r2SCAN-D4//ωB97X-D3(BJ) predicts that dissociative electron ionisation of an isolated GaBr<sub>2</sub>I molecule into GaBrI⁺, atomic bromine and 2 outgoing electrons (remark: not checked against measurements) has a 0 K thermochemical limit for the reaction of 11.14 eV. ωB97M-V//ωB97X-D3(BJ) predicts that the gas-phase dissociative electron attachment e⁻ + SnCl2(NMe2) → SnCl(NMe2)⁻ + Cl (remark: not checked against measurements) has a 0 K thermochemical limit for the reaction of 1.34 eV. ωB97M-V//ωB97X-D3(BJ) gives the gas-phase ion-pair formation e⁻ + SnMe3(CH2tBu) → SnMe2(CH2tBu)⁺ + CH3⁻ + e⁻ (remark: not checked against measurements) a 0 K thermochemical limit for the reaction of 8.96 eV. ωB97M-V//ωB97X-D3(BJ) gives the gas-phase dissociative electron attachment e⁻ + InCl3(NCMe) → InCl2(NCMe)⁻ (as loosely held pieces) + Cl (NCMe: acetonitrile) (remark: not checked against measurements) a 0 K thermochemical limit for the reaction of 0.78 eV. B2GP-PLYP-D3(BJ)//ωB97X-D3(BJ) predicts that the gas-phase dissociative electron attachment e⁻ + 4-NCC6H4NH2 → C7H4N (SMILES N#Cc1cc[c]cc1) + NH2⁻ (parent molecule: 4-aminobenzonitrile) (remark: not checked against measurements) has a 0 K thermochemical limit for the reaction of 3.89 eV. ωB97M-V//ωB97X-D3(BJ) predicts that the gas-phase ion-pair formation e⁻ + Mo(CO)2(NO) → Mo(CO)2⁺ + NO⁻ + e⁻ (remark: not checked against measurements; unsure, as CCSD(T) disagrees) has a 0 K thermochemical limit for the reaction of 8.96 eV. PBE0-D3(BJ)//ωB97X-D3(BJ) gives the gas-phase dissociative ionization e⁻ + Hf(MeCp)2 → Hf(MeCp) + MeCp⁺ + 2 e⁻ (remark: not checked against measurements; a ground state's spin is unsure) a 0 K thermochemical limit for the reaction of 12.46 eV. ωB97M-V//ωB97X-D3(BJ) predicts that the capture of a free electron by vapor-phase Ta(NH<sub>2</sub>)<sub>2</sub> with dissociation to Ta(NH<sub>2</sub>)⁻ + NH<sub>2</sub> (remark: not checked against measurements) has a 0 K thermochemical limit for the reaction of 4.22 eV. ωB97M-V//ωB97X-D3(BJ) gives the gas-phase dissociative electron attachment e⁻ + ZrCl3(OiPr) → ZrCl3⁻ + OiPr (remark: not checked against measurements; a ground state's spin is unsure) a 0 K thermochemical limit for the reaction of 3.64 eV. PBE0-D3(BJ)//ωB97X-D3(BJ) gives dissociative electron ionisation of an isolated AlCl(SH) molecule into Al(SH)⁺, atomic chlorine and 2 outgoing electrons (remark: not checked against measurements) a 0 K thermochemical limit for the reaction of 11.87 eV. r2SCAN-D4//ωB97X-D3(BJ) predicts that dissociative electron capture by gaseous MnOBr<sub>2</sub> to give MnBr<sub>2</sub>⁻ and atomic oxygen (remark: not checked against measurements) has a 0 K thermochemical limit for the reaction of 1.90 eV. ωB97M-V//ωB97X-D3(BJ) predicts that the dissociative (e,2e) ionization of gas-phase Ta(SH)<sub>3</sub> to SH⁺ and neutral Ta(SH)<sub>2</sub> (remark: not checked against measurements; a ground state's spin is unsure; the neutral has a lower form) has a 0 K thermochemical limit for the reaction of 14.16 eV. ωB97M-V//ωB97X-D3(BJ) gives the gas-phase dissociative electron attachment e⁻ + Ta(tBu)F4 → TaF4 + tBu⁻ (remark: not checked against measurements) a 0 K thermochemical limit for the reaction of 2.77 eV. PBE0-D3(BJ)//ωB97X-D3(BJ) gives the gas-phase dissociative ionization e⁻ + ScCl2(OEt) → ScCl2⁺ + OEt + 2 e⁻ (remark: not checked against measurements; a structure keeps a stray imaginary mode) a 0 K thermochemical limit for the reaction of 11.98 eV. CCSD(T)//ωB97X-D3(BJ) gives the gas-phase dissociative ionization e⁻ + AlCl2(NMe3) → AlCl(NMe3) + Cl⁺ + 2 e⁻ (remark: not checked against measurements) a 0 K thermochemical limit for the reaction of 16.68 eV. r2SCAN-D4//ωB97X-D3(BJ) predicts that dissociative electron attachment to gas-phase S(O)H<sub>2</sub> yielding O⁻ and H<sub>2</sub>S (remark: not checked against measurements) has a 0 K thermochemical limit for the reaction of 1.42 eV.